Within PBEsol+D3(BJ), Ga3AsSb2 (I-4m2) (remark: doubtful: the gap is so narrow that the bands may be crossed or inverted) is found to have a calculated smallest direct gap of 0.069 eV.
Within hybrid DFT (HSE06), InGaPAs (Pmm2) (-0.75% biaxial strain in the (001) plane) is found to have a calculated smallest direct gap of 0.919 eV.
Within DFT (PBE), zinc metastannate (R3c) (+1.5% uniaxial strain along [0001], other dimensions held) is found to have a calculated smallest direct gap of 0.943 eV. When unstrained ZnSnO3 (R3c) is measured, the band gap is 3.4 eV.
Within HSE06@PBE, Ge2SnMgO4 (P4mm) (at 3 GPa) is found to have a calculated smallest direct gap of 2.751 eV.
zinc silicon nitride (R3m) (-2.25% uniaxial strain along [11-20], other dimensions held) was studied in DFT (PBEsol), where its calculated smallest direct gap equals 0.728 eV.
hafnium zirconium oxide (HfZr3O8) (Pmm2) (+2.4% biaxial strain in the (100) plane, other dimensions held) was studied in DFT (PBEsol), where its calculated smallest direct gap equals 4.113 eV.
Within PBE0, CdSiNSb (P3m1) (at 1 GPa) is found to have a calculated smallest direct gap of 0.863 eV.
Al2PAs (R3m) (-1.5% uniaxial strain along [0001]) was studied in DFT (PBEsol), where its calculated smallest direct gap equals 2.077 eV.